Calculated properties

rhombohedral CdO$_{6}$Sn$_{2}$Zn (R3, rhombohedral), under +4.5% shear between [11$\bar{2}$0] and [0001] by PBE (remark: doubtful) → m$_{h}$* (harmonic average over directions) 2.341 m_0
monoclinic H$_{2}$KLiTe$_{2}$ (Pm, monoclinic) by PBE → m$_{h}$* (harmonic average over directions) 0.804 m_0
orthorhombic HfO$_{6}$Sr$_{2}$Ti (Amm2, orthorhombic), (001) biaxial strain, ε = -1.5% by GLLB-SC (remark: doubtful) → m$_{h}$* (harmonic average over directions) 1.908 m_0
rhombohedral Ga$_{2}$InO$_{6}$Sc (R3, rhombohedral), (0001) biaxial strain, ε = +1.5% by LDA → m$_{h}$* (harmonic average over directions) 1.969 m_0
orthorhombic O$_{5}$STi (Pnma, orthorhombic), (001) biaxial strain, ε = +0.8% by r²SCAN (remark: doubtful) → m$_{h}$* (harmonic average over directions) 1.612 m_0
rhombohedral Al$_{3}$LuO$_{6}$ (R3, rhombohedral), +0.8% uniaxial strain parallel to [1$\bar{1}$00] by PBE (remark: doubtful) → m$_{h}$* (harmonic average over directions) 2.393 m_0
rhombohedral LaO$_{6}$Y$_{3}$ (R3, rhombohedral), (0001) biaxial strain, ε = +2.4% by PBE → m$_{h}$* (harmonic average over directions) 2.173 m_0
trigonal CdMg$_{4}$O$_{6}$Zn (P$\bar{3}$m1, trigonal) by PBEsol → m$_{h}$* (harmonic average over directions) 1.230 m_0